Computed values

We ran PBEsol + Boltzmann transport with a constant mean free path on NaLuPd6O8 (space group Pm-3) (r2SCAN structure) (remark: the same calculation in r2SCAN missed its lab check; it has a gap, or nearly one, in some functional, so may be no metal) and found that its effective carrier density derived from the magnitude of the averaged Hall coefficient at 295 K is 6.26 ×10²² cm⁻³ and its Hall mobility at 295 K normalized to a 1 nm mean free path is 0.133 cm²/Vs. We ran r2SCAN + Boltzmann transport with a constant mean free path on La4B4Cl5 (space group C2/m) (r2SCAN structure, axes b < c < a) (remark: this method missed its lab check; may not be converged; so anisotropic that a polycrystal's value can lie far from the mean; numerically unsure, as it hardly conducts in one direction) and found that its effective carrier density derived from the magnitude of the averaged Hall coefficient at 295 K is 0.0384 ×10²² cm⁻³. We ran LAK + Boltzmann transport with a constant mean free path on HfNiSi (space group Pnma) (r2SCAN structure, axes b < a < c) (remark: the same calculation in r2SCAN missed its lab check) and found that its effective carrier density derived from the magnitude of the averaged Hall coefficient at 295 K is 0.175 ×10²² cm⁻³ and its Hall mobility at 295 K normalized to a 1 nm mean free path is 2.87 cm²/Vs. We ran r2SCAN + Boltzmann transport with a constant mean free path on CaHg3 (space group P63/mmc) (r2SCAN structure) (remark: this method missed its lab check) and found that its effective carrier density derived from the magnitude of the averaged Hall coefficient at 295 K is 3.86 ×10²² cm⁻³ and its Hall mobility at 295 K normalized to a 1 nm mean free path is 1.29 cm²/Vs. When osbornite (TiN) (r2SCAN structure) is calculated with r2SCAN + Boltzmann transport with a constant mean free path (remark: this method missed its lab check), the effective carrier density derived from the magnitude of the averaged Hall coefficient at 295 K is 7.15 ×10²² cm⁻³ and the Hall mobility at 295 K normalized to a 1 nm mean free path is 1.45 cm²/Vs. When inverse perovskite Sc3InC (r2SCAN structure) is calculated with r2SCAN + Boltzmann transport with a constant mean free path (remark: this method missed its lab check; its Fermi surface is small, so slight doping could change this greatly), the effective carrier density derived from the magnitude of the averaged Hall coefficient at 295 K is 0.0425 ×10²² cm⁻³ and the Hall mobility at 295 K normalized to a 1 nm mean free path is 6.41 cm²/Vs. When Sc5Re2C7 (space group Cmmm) (r2SCAN structure, axes c < a < b) is calculated with HSE06 + Boltzmann transport with a constant mean free path (remark: the same calculation in r2SCAN missed its lab check; so anisotropic that a polycrystal's value can lie far from the mean), the effective carrier density derived from the magnitude of the averaged Hall coefficient at 295 K is 1.06 ×10²² cm⁻³ and the Hall mobility at 295 K normalized to a 1 nm mean free path is 2.08 cm²/Vs. When Zr6CuBi2 (space group P-62m) (r2SCAN structure) is calculated with PBEsol + Boltzmann transport with a constant mean free path (remark: the same calculation in r2SCAN missed its lab check; so anisotropic that a polycrystal's value can lie far from the mean), the effective carrier density derived from the magnitude of the averaged Hall coefficient at 295 K is 0.748 ×10²² cm⁻³ and the Hall mobility at 295 K normalized to a 1 nm mean free path is 4.40 cm²/Vs. When AuCu3-type LaPd3 (r2SCAN structure) is calculated with HSE06 + Boltzmann transport with a constant mean free path (remark: the same calculation in r2SCAN missed its lab check), the effective carrier density derived from the magnitude of the averaged Hall coefficient at 295 K is 5.04 ×10²² cm⁻³ and the Hall mobility at 295 K normalized to a 1 nm mean free path is 0.653 cm²/Vs. When ScAuGe (space group P63mc) (r2SCAN structure) is calculated with r2SCAN + Boltzmann transport with a constant mean free path (remark: this method missed its lab check; its Fermi surface is small, so slight doping could change this greatly; the bands' parts of the mean Hall coefficient nearly cancel, so unequal scattering could change even its sign), the effective carrier density derived from the magnitude of the averaged Hall coefficient at 295 K is 0.213 ×10²² cm⁻³ and the Hall mobility at 295 K normalized to a 1 nm mean free path is 1.96 cm²/Vs. We ran PBEsol + Boltzmann transport with a constant mean free path on Nb2Se (space group C2/m) (r2SCAN structure, axes b < c < a) (remark: the same calculation in r2SCAN missed its lab check) and found that its effective carrier density derived from the magnitude of the averaged Hall coefficient at 295 K is 1.02 ×10²² cm⁻³ and its Hall mobility at 295 K normalized to a 1 nm mean free path is 2.40 cm²/Vs. When CaGa4 (space group I4/mmm) (r2SCAN structure) is calculated with LAK + Boltzmann transport with a constant mean free path (remark: the same calculation in r2SCAN missed its lab check; so anisotropic that a polycrystal's value can lie far from the mean), the effective carrier density derived from the magnitude of the averaged Hall coefficient at 295 K is 1.21 ×10²² cm⁻³ and the Hall mobility at 295 K normalized to a 1 nm mean free path is 2.43 cm²/Vs. We ran r2SCAN + Boltzmann transport with a constant mean free path on rhombohedral Cu9S5 (r2SCAN structure) (remark: this method missed its lab check; so anisotropic that a polycrystal's value can lie far from the mean) and found that its effective carrier density derived from the magnitude of the averaged Hall coefficient at 295 K is 0.511 ×10²² cm⁻³ and its Hall mobility at 295 K normalized to a 1 nm mean free path is 4.00 cm²/Vs. We ran r2SCAN with spin–orbit coupling + Boltzmann transport with a constant mean free path on Rh3Pb2S2 (space group R-3m) (r2SCAN structure) (remark: the same calculation in r2SCAN missed its lab check) and found that its effective carrier density derived from the magnitude of the averaged Hall coefficient at 295 K is 1.31 ×10²² cm⁻³ and its Hall mobility at 295 K normalized to a 1 nm mean free path is 2.12 cm²/Vs. When Li5In4 (space group P-3m1) (r2SCAN structure) is calculated with PBEsol + Boltzmann transport with a constant mean free path (remark: the same calculation in r2SCAN missed its lab check), the effective carrier density derived from the magnitude of the averaged Hall coefficient at 295 K is 0.788 ×10²² cm⁻³ and the Hall mobility at 295 K normalized to a 1 nm mean free path is 3.35 cm²/Vs. When LaSn2 (space group Cmmm) (r2SCAN structure, axes a < c < b) is calculated with PBEsol + Boltzmann transport with a constant mean free path (remark: the same calculation in r2SCAN missed its lab check), the effective carrier density derived from the magnitude of the averaged Hall coefficient at 295 K is 3.12 ×10²² cm⁻³ and the Hall mobility at 295 K normalized to a 1 nm mean free path is 1.06 cm²/Vs. We ran LAK + Boltzmann transport with a constant mean free path on RbCu4S3 (space group P4/mmm) (r2SCAN structure) (remark: the same calculation in r2SCAN missed its lab check; so anisotropic that a polycrystal's value can lie far from the mean) and found that its effective carrier density derived from the magnitude of the averaged Hall coefficient at 295 K is 0.646 ×10²² cm⁻³ and its Hall mobility at 295 K normalized to a 1 nm mean free path is 3.22 cm²/Vs. We ran r2SCAN + Boltzmann transport with a constant mean free path on BaAg2 (space group P6/mmm) (r2SCAN structure) (remark: this method missed its lab check) and found that its effective carrier density derived from the magnitude of the averaged Hall coefficient at 295 K is 0.817 ×10²² cm⁻³ and its Hall mobility at 295 K normalized to a 1 nm mean free path is 3.36 cm²/Vs. When Zr5Sn3C (space group P63/mcm) (r2SCAN structure) is calculated with PBEsol + Boltzmann transport with a constant mean free path (remark: the same calculation in r2SCAN missed its lab check; so anisotropic that a polycrystal's value can lie far from the mean), the effective carrier density derived from the magnitude of the averaged Hall coefficient at 295 K is 1.55 ×10²² cm⁻³ and the Hall mobility at 295 K normalized to a 1 nm mean free path is 1.97 cm²/Vs. We ran r2SCAN with spin–orbit coupling + Boltzmann transport with a constant mean free path on Ta5As4 (space group I4/m) (r2SCAN structure) (remark: the same calculation in r2SCAN missed its lab check; so anisotropic that a polycrystal's value can lie far from the mean) and found that its effective carrier density derived from the magnitude of the averaged Hall coefficient at 295 K is 0.795 ×10²² cm⁻³ and its Hall mobility at 295 K normalized to a 1 nm mean free path is 2.12 cm²/Vs. When Y4Rh9Si5 (space group R-3m) (r2SCAN structure) is calculated with HSE06 + Boltzmann transport with a constant mean free path (remark: the same calculation in r2SCAN missed its lab check; so anisotropic that a polycrystal's value can lie far from the mean), the effective carrier density derived from the magnitude of the averaged Hall coefficient at 295 K is 1.02 ×10²² cm⁻³ and the Hall mobility at 295 K normalized to a 1 nm mean free path is 2.76 cm²/Vs. When LaNi4B (space group P6/mmm) (r2SCAN structure) is calculated with r2SCAN + Boltzmann transport with a constant mean free path (remark: this method missed its lab check; so anisotropic that a polycrystal's value can lie far from the mean), the effective carrier density derived from the magnitude of the averaged Hall coefficient at 295 K is 2.13 ×10²² cm⁻³ and the Hall mobility at 295 K normalized to a 1 nm mean free path is 1.75 cm²/Vs. We ran PBEsol + Boltzmann transport with a constant mean free path on Ti3B4 (space group Immm) (r2SCAN structure, axes a < b < c) (remark: the same calculation in r2SCAN missed its lab check; so anisotropic that a polycrystal's value can lie far from the mean) and found that its effective carrier density derived from the magnitude of the averaged Hall coefficient at 295 K is 5.61 ×10²² cm⁻³ and its Hall mobility at 295 K normalized to a 1 nm mean free path is 0.803 cm²/Vs. We ran PBEsol + Boltzmann transport with a constant mean free path on AlB2-type TiB2 (space group P6/mmm) (r2SCAN structure) (remark: the same calculation in r2SCAN missed its lab check) and found that its effective carrier density derived from the magnitude of the averaged Hall coefficient at 295 K is 0.304 ×10²² cm⁻³ and its Hall mobility at 295 K normalized to a 1 nm mean free path is 8.97 cm²/Vs.